DFT results

Cs3Au2Br [P4/mmm], (110) surface, 8.9 Å film
functional: r2SCAN meta-GGA
calculated band-gap energy: 2.40 eV

Fe4CoSi (iron cobalt silicide), (101)-oriented slab, thickness t ≈ 11 Å (ordered-cell indices), Mn substitution at the outermost Fe sites
functional: HSE06 hybrid DFT
total magnetic moment per atom: 2.31 μB per atom